PtPd2Cd [P4/mmm] / GGA-PBEsol / elastic-constant Debye temperature T_D: 249.9 K